Simulation summary

r²SCAN+rVV10 run on bare anatase TiO2(001) after fluorine-for-oxygen substitution (7.0 O nm⁻² replaced, F:O exchange ratio 2:1), 1.28 nm² cell (remark: the starting surface has a lower form) finished: number of broken back bonds in the cell = 0
r²SCAN+rVV10 run on initially clean TiO2-terminated tetragonal SrTiO3(001) slab with 7.4 HF per square nanometre adsorbed, 1.21 nm² cell (remark: a rebuilt layer, which a real surface needn't reach) finished: number of broken back bonds in the cell = 16